r²SCAN on r²SCAN+rVV10 geometries gives a surface Al atom (bonded to 3 O, and to O of the adsorbate; 0.2 Å above the adsorbate-free surface's top heavy atom) beside intact adsorbed N2O on bare α-Al2O3(0001) (coverage 0.73 per nm²) a Bader charge on Al in the ground state of 2.47 e and a Bader charge on Al in the core-hole state, including the charge of the hole of 2.95 e.
r²SCAN+rVV10 gives Al adatom on freestanding 1T-PtSe2 (monolayer) with an isolated Pt vacancy (adatom binding site reached from the lower side) a Q_B(Al) of 1.79 e, a Hirshfeld magnetic moment of Al of 0.03 Bohr magnetons, a net spin magnetization of 1 Bohr magnetons and a r_min(Al–Se) of 2.45 Å.
DFT (r2SCAN) gives Al_In at the (110) APB in InP (space group F-43m) (after a lateral shift from the ideal structure, charge state 0) a Bader charge on Al at the site closest to the fault plane of 1.96 e, a distance between aluminum and its closest atom, for Al on the site nearest the fault plane of 2.383 Å, an aluminum Bader net charge away from the fault (bulk-like site) of 2.18 e, a shortest bond length of Al in the bulk-like region away from the fault of 2.402 Å and a relaxation volume at a bulk-like site far from the fault plane of -11.9 Å^3.
r²SCAN on r²SCAN+rVV10 geometries predicts that a surface Al atom (bonded to 6 Al, and to F of the adsorbate; 0.4 Å above the adsorbate-free surface's top heavy atom; one of 2 alike) beside the adsorbed product of the step MoF6 → MoF5* + F* on Al(111) (clean surface) (at a coverage of 0.91/nm²) (remark: the product may have lower forms) has a Bader charge on Al in the ground state of 0.75 e and a Bader charge on Al in the core-hole state, including the charge of the hole of -0.40 e.
r²SCAN on r²SCAN+rVV10 geometries predicts that an Al atom (in C4H10AlO; bonded to O and C, and to Co of the surface) of reacted AlMe2(OiPr) (split into C4H10AlO (on Co and Si) and CH3 (on Si)) on adsorbate-free CoSi2(111) cut to expose an intact Si-Co-Si sandwich layer (at a coverage of 0.91/nm²) (remark: other products may be lower) has a Bader charge on Al in the ground state of 2.11 e, a Bader charge on Al in the core-hole state, including the charge of the hole of 1.32 e and a Bader electrons gained by the adsorbate upon core-hole creation (overestimates the charge transfer) of 1.57.
r²SCAN+rVV10 gives one Al adatom on free-standing monolayer h-BN with a four-atom hole (one N and its three neighbours) whose 6 rim atoms each carry one H (in its adsorbed configuration) a Q_B(Al) of 0.09 e, a Hirshfeld magnetic moment of Al of 0.73 Bohr magnetons, a net spin magnetization of 1 Bohr magnetons, a r_min(Al–N) of 2.75 Å and a r_min(Al–B) of 2.82 Å.
r²SCAN on r²SCAN+rVV10 geometries predicts that an Al atom (in AlCl2H5HfN3; bonded to 2 N and 2 Cl) of the adsorbed product of the step Hf-N-H* + AlCl3 → Hf-N-AlCl2* + HCl (earlier: HfCl4 binds at N-H and loses Cl as HCl, then NH3 replaces the grafted group's Cl with NH2, releasing HCl (three times)) on β-Si3N4(0001) with 6.0 NH2 and 6.0 NH per nm² (coverage 0.67 per nm²) (remark: the product may have lower forms) has a Bader charge on Al in the ground state of 2.39 e, a Bader charge on Al in the core-hole state, including the charge of the hole of 2.63 e and a Bader electrons gained by the adsorbate upon core-hole creation (overestimates the charge transfer) of 0.17.
r²SCAN on r²SCAN+rVV10 geometries predicts that an Al atom (bonded to O and 2 C, and to O of the surface) of intact adsorbed AlMe2(OiPr) on Ru(0001) with one hcp-bound O atom per four top-layer Ru atoms (2×2 periodicity) (at a coverage of 0.99/nm²) has a Bader charge on Al in the ground state of 2.35 e, a Bader charge on Al in the core-hole state, including the charge of the hole of 2.56 e and a Bader electrons gained by the adsorbate upon core-hole creation (overestimates the charge transfer) of 0.38.
DFT (r2SCAN) gives the B–vacancy complex (BAl–VN) in wurtzite AlN (space group P63mc) (q = -1) an average Bader charge of 2 Al atoms 3.6 Å from the defect center of 2.40 e, a Bader charge of one Al atom 3.9 Å from the defect center of 2.40 e, a Bader charge of one Al atom 4.2 Å from the defect center of 2.40 e, a Bader charge of one N atom 4.7 Å from the defect center of -2.40 e and a Bader charge of one N atom 5.5 Å from the defect center of -2.40 e.
DFT (r2SCAN) predicts that an additional aluminum atom in the amorphous Al3O3N matrix (q = +1 e, averaged over the simulation cells) (remark: a learned potential made the glass; charge or spin leaves the guest in some cells) has a Q_Bader(Al) at the saddle point of the migration path of 2.49 e, a saddle-point net spin moment for migration of 0 Bohr magnetons, a nearest-neighbor distance of Al at the transition state of migration of 1.83 Å and a strain energy of the glass at the transition state of migration of 7.25 eV.
r²SCAN on r²SCAN+rVV10 geometries gives a surface Al atom (bonded to 6 Ru and 3 Al, and to O of the adsorbate; 0.1 Å above the adsorbate-free surface's top heavy atom) beside intact adsorbed HCHO on clean RuAl(110) (at a coverage of 1.00/nm²) a Bader charge on Al in the ground state of 1.97 e and a Bader charge on Al in the core-hole state, including the charge of the hole of 0.80 e.
DFT (r2SCAN) gives O on As's site in zinc-blende AlAs (space group F-43m) (charge -1, atom: Al with 1 O at 1.98 Å, 3 As at 2.62 to 2.86 Å and 1 Al at 2.75 Å, 2.0 Å from the defect) a ground-state Bader charge of Al of 1.66 e and a shift in the QTAIM atomic charge of Al from its value in the defect-free crystal of -0.33 e.